Computed values

Task: estimate the HSE06+D3 result for Sr6TeSe2I6 [C2/m].
Answer: mixing energy relative to Sr2TeI2 and Sr2SeI2 in the R-3m structure 4.974 meV/atom